DFT results

| compound | system | theory | remark | shift of the vacuum level by the adsorbate (relative to the adsorbate-free surface) [eV] |
|---|---|---|---|---|
| α-cristobalite SiO2(101) surface with 2.4 OSi(CH3)3 and 2.4 OH groups per nm² | intact adsorbed SiH(NMe2)3, surface coverage 0.61 nm⁻² | r2SCAN on r2SCAN+rVV10 geometries | one of several forms of this termination | -0.25 |